Simulation summary

Q: What does HSE06 + one-dimensional multiphonon theory give for a Sr$_{Hf}$-H$_{i}$ pair in baddeleyite-type hafnium oxide (M$_{tot}$ = 0 μ_B at q = +1, M$_{tot}$ = 1 μ_B at q = 0) (remark: one charge is never the lowest (negative U); the host also self-traps holes; from an extrapolated curve; other routes probably dominate; such values missed their lab check badly, and real capture can be far faster)?
A: The hole capture cross-section σ$_{p}$ at 300 K via direct multiphonon emission, defect charge q = 0 before capture is 4.6e-24 cm², the hole capture cross-section σ$_{p}$ at 450 K via direct multiphonon emission, defect charge q = 0 before capture is 2.5e-22 cm², the nonradiative hole capture coefficient at 300 K, direct multiphonon emission, for a centre initially in charge state 0 is 3e-17 cm³/s and the activation energy of the hole capture cross section near 300 K for charge state 0 is 0.30 eV.

Q: What does r2SCAN + one-dimensional multiphonon theory with HSE06 coupling give for the Mn$_{Ga}$ defect in wurtzite gallium nitride (space group P6$_{3}$mc, No. 186) (M$_{tot}$ = 2 μ_B at q = +2, M$_{tot}$ = 3 μ_B at q = +1) (remark: such values missed their lab check badly, and real capture can be far faster)?
A: The hole capture cross-section σ$_{p}$ at 300 K via direct multiphonon emission, defect charge q = +1 before capture is 6.6e-17 cm².

Task: estimate the HISS + one-dimensional multiphonon theory with HSE06 coupling result for the Cr$_{Zr}$ defect in monoclinic zirconia (space group P2$_{1}$/c, No. 14) (M$_{tot}$ = 3 μ_B at q = -1, M$_{tot}$ = 4 μ_B at q = -2) (remark: one vibration describes it poorly; such values missed their lab check badly, and real capture can be far faster).
Answer: electron trapping cross-section at 300 K, direct multiphonon mechanism, trap charge -1 before capture 2.2e-17 cm²

Task: estimate the HISS + one-dimensional multiphonon theory with HSE06 coupling result for a B$_{Si}$-H$_{i}$ pair in beta-silicon nitride (net spin moment: 1 μB for charge -1, 0 μB for charge -2, metastable defect configuration for charge -2) (remark: one charge is never the lowest (negative U); it has rearranged away from the named sites; the pair isn't bound at some charges; one vibration describes it poorly; depends on where the coupling is taken; such values missed their lab check badly, and real capture can be far faster).
Answer: electron trapping cross-section at 300 K, direct multiphonon mechanism, trap charge -1 before capture 3.4e-21 cm²

Task: estimate the HISS + one-dimensional multiphonon theory with HSE06 coupling result for the Ag$_{Si}$ defect in 4H-silicon carbide (at the h site of Si, total magnetic moment 1 μ_B for q = -2 and 0 μ_B for q = -3, metastable configuration for q = -3) (remark: such values missed their lab check badly, and real capture can be far faster).
Answer: electron trapping cross-section at 300 K, direct multiphonon mechanism, trap charge -2 before capture 9.2e-21 cm²

Task: estimate the r2SCAN + one-dimensional multiphonon theory with HSE06 coupling result for the C$_{i}$ defect in α-quartz silica (space group P3$_{2}$21, No. 154) (M$_{tot}$ = 1 μ_B at q = -1, M$_{tot}$ = 0 μ_B at q = -2) (remark: the repulsion is overstated; depends on where the coupling is taken; such values missed their lab check badly, and real capture can be far faster).
Answer: electron trapping cross-section at 300 K, direct multiphonon mechanism, trap charge -1 before capture 6.5e-22 cm²

Q: What does HISS + one-dimensional multiphonon theory with HSE06 coupling give for the Au$_{Ga}$ defect in IGZO (InGaZnO$_{4}$) (space group P2/m, No. 10) (cation-ordered structure, total magnetic moment 1 μB for q = +1 and 0 μB for q = 0) (remark: other routes probably dominate; such values missed their lab check badly, and real capture can be far faster)?
A: The hole capture cross-section σ$_{p}$ at 300 K via direct multiphonon emission, defect charge q = 0 before capture is 6.1e-18 cm².

Task: estimate the HSE06 + one-dimensional multiphonon theory result for a V$_{Si}$-F$_{i}$ pair in zinc-blende Si$_{0.5}$Ge$_{0.5}$ (ordered-alloy cell, N↑ − N↓ equivalent to 2 μB with defect charge -1 and 1 μB with defect charge -2) (remark: the same atoms are lower as another defect; the spin is unsure; such values missed their lab check badly, and real capture can be far faster).
Answer: electron trapping cross-section at 300 K, direct multiphonon mechanism, trap charge -1 before capture 1.1e-16 cm², electron trapping cross-section at 150 K, direct multiphonon mechanism, trap charge -1 before capture 4.5e-17 cm², electron trapping cross-section at 450 K, direct multiphonon mechanism, trap charge -1 before capture 1.5e-16 cm², electron trapping coefficient at 300 K via direct multiphonon emission, trap charge state -1 prior to capture 2.3e-09 cm³/s and activation energy of the electron capture cross-section near 300 K, charge state -1 0.02 eV

Q: What does HISS + one-dimensional multiphonon theory with HSE06 coupling give for Mn on Zn's site in wurtzite ZnO (space group P63mc) (net spin 4 μB at charge +1 and 5 μB at charge 0) (remark: from an extrapolated curve; such values missed their lab check badly, and real capture can be far faster)?
A: The hole capture cross-section σ$_{p}$ at 300 K via direct multiphonon emission, defect charge q = 0 before capture is 6.6e-15 cm².

Q: What does HSE06 + one-dimensional multiphonon theory give for Li on Ga's site in beta-Ga2O3 (space group C2/m) (on the Ga site with 6 O neighbours at a mean 2.00 Å, net spin 1 μB at charge -1 and 0 μB at charge -2, in a metastable form at charge -1) (remark: such values missed their lab check badly, and real capture can be far faster)?
A: The electron trapping cross-section at 300 K, direct multiphonon mechanism, trap charge -1 before capture is 8.7e-23 cm², the electron trapping cross-section at 150 K, direct multiphonon mechanism, trap charge -1 before capture is 3.3e-24 cm², the electron trapping cross-section at 450 K, direct multiphonon mechanism, trap charge -1 before capture is 1e-21 cm², the electron trapping coefficient at 300 K via direct multiphonon emission, trap charge state -1 prior to capture is 2e-15 cm³/s and the activation energy of the electron capture cross-section near 300 K, charge state -1 is 0.15 eV.

Task: estimate the HSE06 + one-dimensional multiphonon theory result for the Pt$_{Hf}$ defect in ordered Hf$_{0.5}$Zr$_{0.5}$O$_{2}$ (space group Pc, No. 7) (M$_{tot}$ = 0 μ_B at q = 0, M$_{tot}$ = 1 μ_B at q = -1) (remark: the host also self-traps holes; other routes probably dominate; depends on where the coupling is taken; such values missed their lab check badly, and real capture can be far faster).
Answer: hole capture cross-section σ$_{p}$ at 300 K via direct multiphonon emission, defect charge q = -1 before capture 1.9e-18 cm², hole capture cross-section σ$_{p}$ at 150 K via direct multiphonon emission, defect charge q = -1 before capture 7.2e-19 cm², hole capture cross-section σ$_{p}$ at 450 K via direct multiphonon emission, defect charge q = -1 before capture 7e-18 cm², nonradiative hole capture coefficient at 300 K, direct multiphonon emission, for a centre initially in charge state -1 1.4e-11 cm³/s and activation energy of the hole capture cross section near 300 K for charge state -1 0.07 eV

Q: What does DD-r2SCAN + one-dimensional multiphonon theory with HSE06 coupling give for the Pt$_{Ge}$ defect in diamond-cubic germanium (space group Fd$\bar{3}$m, No. 227) (M$_{tot}$ = 1 μ_B at q = -1, M$_{tot}$ = 0 μ_B at q = -2) (remark: the spin is unsure; the carrier changes its orbital on the way; such values missed their lab check badly, and real capture can be far faster)?
A: The electron trapping cross-section at 300 K, direct multiphonon mechanism, trap charge -1 before capture is 3.8e-17 cm².

Q: What does r2SCAN + one-dimensional multiphonon theory with HSE06 coupling give for a B$_{Si}$-V$_{Si}$ pair in diamond cubic silicon (M$_{tot}$ = 0 μ_B at q = +1, M$_{tot}$ = 1 μ_B at q = 0) (remark: the carrier changes its orbital on the way; a real capture probably passes through an excited state; from an extrapolated curve; other routes probably dominate; such values missed their lab check badly, and real capture can be far faster)?
A: The electron trapping cross-section at 300 K, direct multiphonon mechanism, trap charge +1 before capture is 2.7e-24 cm².

Task: estimate the DD-r2SCAN + one-dimensional multiphonon theory with HSE06 coupling result for the P$_{O}$ defect in magnesium oxide (MgO) (space group Fm$\bar{3}$m, No. 225) (M$_{tot}$ = 2 μ_B at q = +1, M$_{tot}$ = 1 μ_B at q = 0) (remark: the carrier changes its orbital on the way; from an extrapolated curve; such values missed their lab check badly, and real capture can be far faster).
Answer: hole capture cross-section σ$_{p}$ at 300 K via direct multiphonon emission, defect charge q = 0 before capture 4.2e-23 cm²

Task: estimate the r2SCAN + one-dimensional multiphonon theory with HSE06 coupling result for the Si$_{Al}$ defect in wurtzite aluminum nitride (M$_{tot}$ = 1 μ_B at q = 0, M$_{tot}$ = 0 μ_B at q = -1) (remark: one charge is never the lowest (negative U); such values missed their lab check badly, and real capture can be far faster).
Answer: electron trapping cross-section at 300 K, direct multiphonon mechanism, trap charge 0 before capture 1.5e-20 cm²

Task: estimate the HSE06 + one-dimensional multiphonon theory result for the V$_{O}$ defect in hexagonal lanthanum oxide (at the O site with 4 La neighbors (average distance 2.39 Å), spin moment 1 μB in the -1 charge state and 2 μB in the -2 charge state, with the -1 charge state in a metastable structure) (remark: one charge is never the lowest (negative U); the spin is unsure; such values missed their lab check badly, and real capture can be far faster).
Answer: electron trapping cross-section at 300 K, direct multiphonon mechanism, trap charge -1 before capture 6.4e-16 cm², electron trapping cross-section at 150 K, direct multiphonon mechanism, trap charge -1 before capture 2.4e-16 cm², electron trapping cross-section at 450 K, direct multiphonon mechanism, trap charge -1 before capture 9.8e-16 cm², electron trapping coefficient at 300 K via direct multiphonon emission, trap charge state -1 prior to capture 7.4e-09 cm³/s and activation energy of the electron capture cross-section near 300 K, charge state -1 0.03 eV